Simulation summary

Formula, Symmetry, System, Functional, Result
ordered GaP0.2As0.8, R-3m, lattice fixed to that of In5PAs4, WC, density of states within about 0.2 eV of the Fermi level 0.527 states/eV per atom
Nb2AuAl, I4/mmm, -, r2SCAN, density of states within about 0.2 eV of the Fermi level 0.686 states/eV per atom; mean Fermi velocity 4.246 10⁵ m/s; shear modulus (Hill average) 44.97 GPa; Young's modulus (Hill average) 124.3 GPa; elastic constant C11 201.3 GPa; elastic constant C12 194.2 GPa
WC-type MoC, -, -, PBEsol, density of states within about 0.2 eV of the Fermi level 0.211 states/eV per atom; mean Fermi velocity 5.699 10⁵ m/s
Fe3PtCo4, P4/mmm, -, PBEsol, density of states within about 0.2 eV of the Fermi level 0.741 states/eV per atom; spin polarisation near the Fermi level -58.62 %; largest spin moment on one atom 2.744 μB
TiCr5Ga2, P-4m2, -, LAK, density of states within about 0.2 eV of the Fermi level 0.599 states/eV per atom
Co3AgCu3, Imm2, -, PBEsol, density of states within about 0.2 eV of the Fermi level 0.923 states/eV per atom; spin polarisation near the Fermi level -64.30 %; largest spin moment on one atom 1.560 μB
CoPt2, I4/mmm, lattice fixed to that of CoCu2, WC, density of states within about 0.2 eV of the Fermi level 0.872 states/eV per atom; mean Fermi velocity 4.905 10⁵ m/s; spin polarisation near the Fermi level -9.17 %; largest spin moment on one atom 1.612 μB
Zr4BN3, Pm-3m, -, r2SCAN+SOC, density of states within about 0.2 eV of the Fermi level 0.300 states/eV per atom